Calculated properties

freestanding HfO$_2$ membrane with (101) faces and 3 cation layers, derived from the tetragonal P42/nmc polymorph, indexed on a 3.6 × 3.6 × 5.2 Å cell, bare by HSE06 on r2SCAN+rVV10 geometries (remark: not checked against measurements; the k-mesh can miss a band edge) => two-surface average ionization energy (IE) 7.86 eV, mean electron affinity of the two faces 1.88 eV, calculated energy gap (counting any surface states) 5.98 eV
a free-standing (010) film of 6 cation layers cut from polar orthorhombic (Pca21) ZrO2, polar axis c, in-plane lattice relaxed, with areas as cut, bare by r2SCAN+rVV10 (remark: not checked against measurements; the k-mesh can miss a band edge) => two-surface average ionization energy (IE) 7.45 eV, mean electron affinity of the two faces 3.37 eV, calculated energy gap (counting any surface states) 4.08 eV
free-standing Hf$_{0.5}$Zr$_{0.5}$O$_2$ slab (parent phase: polar orthorhombic Pca21, orientation: (111), cation layers: 5), polar axis c, Hf and Zr in alternate planes, bare by r2SCAN+rVV10 (remark: the same calculation in HSE06 missed its lab check; the k-mesh can miss a band edge) => ionisation energy I from bulk E$_v$ at the surface with positive bound charge 6.35 eV, ionisation energy from the bulk band edge (polarisation's negative face) 8.26 eV